1. TaAuPtNi (I-4m2): PBEsol ρ0λ averaged over transport directions 15.25 10⁻¹⁶ Ω m², resistivity–mean free path product in the basal plane 12.40 10⁻¹⁶ Ω m², c-axis resistivity scaling figure of merit (ρ0λ) 28.24 10⁻¹⁶ Ω m², νH 0.347, longitudinal wave velocity of the polycrystalline aggregate 4.529 km/s, transverse elastic wave velocity in the polycrystal 2.191 km/s
2. Pt2AgB (P-3m1): PBEsol ρ0λ averaged over transport directions 14.56 10⁻¹⁶ Ω m², resistivity–mean free path product in the basal plane 17.10 10⁻¹⁶ Ω m², c-axis resistivity scaling figure of merit (ρ0λ) 11.23 10⁻¹⁶ Ω m², νH 0.405, longitudinal wave velocity of the polycrystalline aggregate 3.854 km/s, transverse elastic wave velocity in the polycrystal 1.537 km/s
3. SrCa2Al (P4/mmm): PBEsol ρ0λ averaged over transport directions 16.59 10⁻¹⁶ Ω m², resistivity–mean free path product in the basal plane 18.77 10⁻¹⁶ Ω m², c-axis resistivity scaling figure of merit (ρ0λ) 13.47 10⁻¹⁶ Ω m², νH 0.222, longitudinal wave velocity of the polycrystalline aggregate 4.281 km/s, transverse elastic wave velocity in the polycrystal 2.558 km/s
4. NbCu2Ag (P4/mmm): PBEsol ρ0λ averaged over transport directions 8.425 10⁻¹⁶ Ω m², resistivity–mean free path product in the basal plane 7.054 10⁻¹⁶ Ω m², c-axis resistivity scaling figure of merit (ρ0λ) 13.78 10⁻¹⁶ Ω m², νH 0.359, longitudinal wave velocity of the polycrystalline aggregate 4.812 km/s, transverse elastic wave velocity in the polycrystal 2.254 km/s
5. TiPt2Ag (I4/mmm): PBEsol ρ0λ averaged over transport directions 13.08 10⁻¹⁶ Ω m², resistivity–mean free path product in the basal plane 16.66 10⁻¹⁶ Ω m², c-axis resistivity scaling figure of merit (ρ0λ) 9.150 10⁻¹⁶ Ω m², νH 0.317, longitudinal wave velocity of the polycrystalline aggregate 4.787 km/s, transverse elastic wave velocity in the polycrystal 2.476 km/s
6. TaZn2Si (P4/mmm): PBEsol ρ0λ averaged over transport directions 9.136 10⁻¹⁶ Ω m², resistivity–mean free path product in the basal plane 8.198 10⁻¹⁶ Ω m², c-axis resistivity scaling figure of merit (ρ0λ) 11.85 10⁻¹⁶ Ω m², νH 0.316, longitudinal wave velocity of the polycrystalline aggregate 4.857 km/s, transverse elastic wave velocity in the polycrystal 2.518 km/s
7. CaAgZn2 (R3m): PBEsol ρ0λ averaged over transport directions 10.51 10⁻¹⁶ Ω m², resistivity–mean free path product in the basal plane 9.083 10⁻¹⁶ Ω m², c-axis resistivity scaling figure of merit (ρ0λ) 15.33 10⁻¹⁶ Ω m², νH 0.283, longitudinal wave velocity of the polycrystalline aggregate 3.677 km/s, transverse elastic wave velocity in the polycrystal 2.023 km/s
8. SrMgCu2 (R-3m): PBEsol ρ0λ averaged over transport directions 12.08 10⁻¹⁶ Ω m², resistivity–mean free path product in the basal plane 10.07 10⁻¹⁶ Ω m², c-axis resistivity scaling figure of merit (ρ0λ) 20.11 10⁻¹⁶ Ω m², νH 0.307, longitudinal wave velocity of the polycrystalline aggregate 3.904 km/s, transverse elastic wave velocity in the polycrystal 2.059 km/s
9. ScYPt2 (P4/mmm): PBEsol ρ0λ averaged over transport directions 8.834 10⁻¹⁶ Ω m², resistivity–mean free path product in the basal plane 8.840 10⁻¹⁶ Ω m², c-axis resistivity scaling figure of merit (ρ0λ) 8.820 10⁻¹⁶ Ω m², νH 0.362, longitudinal wave velocity of the polycrystalline aggregate 4.063 km/s, transverse elastic wave velocity in the polycrystal 1.887 km/s
10. Sr2MgCu (P4mm): PBEsol ρ0λ averaged over transport directions 19.91 10⁻¹⁶ Ω m², resistivity–mean free path product in the basal plane 22.28 10⁻¹⁶ Ω m², c-axis resistivity scaling figure of merit (ρ0λ) 16.41 10⁻¹⁶ Ω m², νH 0.255, longitudinal wave velocity of the polycrystalline aggregate 3.460 km/s, transverse elastic wave velocity in the polycrystal 1.984 km/s
11. Mg2PtPd (P4/mmm): PBEsol ρ0λ averaged over transport directions 12.00 10⁻¹⁶ Ω m², resistivity–mean free path product in the basal plane 14.09 10⁻¹⁶ Ω m², c-axis resistivity scaling figure of merit (ρ0λ) 9.258 10⁻¹⁶ Ω m², νH 0.307, longitudinal wave velocity of the polycrystalline aggregate 4.501 km/s, transverse elastic wave velocity in the polycrystal 2.375 km/s
12. YTiRu2 (P4/mmm): PBEsol ρ0λ averaged over transport directions 11.10 10⁻¹⁶ Ω m², resistivity–mean free path product in the basal plane 10.64 10⁻¹⁶ Ω m², c-axis resistivity scaling figure of merit (ρ0λ) 12.14 10⁻¹⁶ Ω m², νH 0.324, longitudinal wave velocity of the polycrystalline aggregate 5.456 km/s, transverse elastic wave velocity in the polycrystal 2.783 km/s
13. TaZrWMo (P4mm): PBEsol ρ0λ averaged over transport directions 5.451 10⁻¹⁶ Ω m², resistivity–mean free path product in the basal plane 5.350 10⁻¹⁶ Ω m², c-axis resistivity scaling figure of merit (ρ0λ) 5.665 10⁻¹⁶ Ω m², νH 0.391, longitudinal wave velocity of the polycrystalline aggregate 4.460 km/s, transverse elastic wave velocity in the polycrystal 1.886 km/s
14. NbTi2Ru (P4/mmm): PBEsol ρ0λ averaged over transport directions 7.617 10⁻¹⁶ Ω m², resistivity–mean free path product in the basal plane 6.104 10⁻¹⁶ Ω m², c-axis resistivity scaling figure of merit (ρ0λ) 15.11 10⁻¹⁶ Ω m², νH 0.329, longitudinal wave velocity of the polycrystalline aggregate 5.868 km/s, transverse elastic wave velocity in the polycrystal 2.960 km/s
15. TiAgZnIn (P4mm): PBEsol ρ0λ averaged over transport directions 14.09 10⁻¹⁶ Ω m², resistivity–mean free path product in the basal plane 12.19 10⁻¹⁶ Ω m², c-axis resistivity scaling figure of merit (ρ0λ) 20.45 10⁻¹⁶ Ω m², νH 0.322, longitudinal wave velocity of the polycrystalline aggregate 4.494 km/s, transverse elastic wave velocity in the polycrystal 2.303 km/s
16. AlLaPtAu (R3m): PBEsol ρ0λ averaged over transport directions 12.94 10⁻¹⁶ Ω m², resistivity–mean free path product in the basal plane 10.76 10⁻¹⁶ Ω m², c-axis resistivity scaling figure of merit (ρ0λ) 21.72 10⁻¹⁶ Ω m², νH 0.374, longitudinal wave velocity of the polycrystalline aggregate 3.559 km/s, transverse elastic wave velocity in the polycrystal 1.594 km/s
17. WPt (P4/nmm): PBEsol ρ0λ averaged over transport directions 9.408 10⁻¹⁶ Ω m², resistivity–mean free path product in the basal plane 7.252 10⁻¹⁶ Ω m², c-axis resistivity scaling figure of merit (ρ0λ) 23.21 10⁻¹⁶ Ω m², νH 0.346, longitudinal wave velocity of the polycrystalline aggregate 4.596 km/s, transverse elastic wave velocity in the polycrystal 2.228 km/s
18. NiCu2Al (P4/mmm), on the lattice of TiCu2Al: r²SCAN ρ0λ averaged over transport directions 10.54 10⁻¹⁶ Ω m², resistivity–mean free path product in the basal plane 8.998 10⁻¹⁶ Ω m², c-axis resistivity scaling figure of merit (ρ0λ) 16.00 10⁻¹⁶ Ω m²
19. IrRh2Pt (I4/mmm): PBEsol ρ0λ averaged over transport directions 4.481 10⁻¹⁶ Ω m², resistivity–mean free path product in the basal plane 4.091 10⁻¹⁶ Ω m², c-axis resistivity scaling figure of merit (ρ0λ) 5.538 10⁻¹⁶ Ω m², νH 0.267, longitudinal wave velocity of the polycrystalline aggregate 5.606 km/s, transverse elastic wave velocity in the polycrystal 3.160 km/s
20. ScPdCu (I4mm): PBEsol ρ0λ averaged over transport directions 11.09 10⁻¹⁶ Ω m², resistivity–mean free path product in the basal plane 11.26 10⁻¹⁶ Ω m², c-axis resistivity scaling figure of merit (ρ0λ) 10.78 10⁻¹⁶ Ω m², νH 0.370
21. ScTaP2 (P4/mmm): PBEsol ρ0λ averaged over transport directions 9.055 10⁻¹⁶ Ω m², resistivity–mean free path product in the basal plane 9.328 10⁻¹⁶ Ω m², c-axis resistivity scaling figure of merit (ρ0λ) 8.553 10⁻¹⁶ Ω m², νH 0.268, longitudinal wave velocity of the polycrystalline aggregate 6.009 km/s, transverse elastic wave velocity in the polycrystal 3.382 km/s
22. TiNbMoGa (P4mm): PBEsol ρ0λ averaged over transport directions 22.34 10⁻¹⁶ Ω m², resistivity–mean free path product in the basal plane 23.39 10⁻¹⁶ Ω m², c-axis resistivity scaling figure of merit (ρ0λ) 20.50 10⁻¹⁶ Ω m², νH 0.303, longitudinal wave velocity of the polycrystalline aggregate 5.898 km/s, transverse elastic wave velocity in the polycrystal 3.135 km/s
23. TaMoCN (Pmm2): r2SCAN+SOC (remark: doubtful) ρ0λ averaged over transport directions 57.04 10⁻¹⁶ Ω m²
24. Y2NO (R-3m): PBEsol ρ0λ averaged over transport directions 12.51 10⁻¹⁶ Ω m², resistivity–mean free path product in the basal plane 12.10 10⁻¹⁶ Ω m², c-axis resistivity scaling figure of merit (ρ0λ) 13.42 10⁻¹⁶ Ω m², νH 0.223, longitudinal wave velocity of the polycrystalline aggregate 7.145 km/s, transverse elastic wave velocity in the polycrystal 4.264 km/s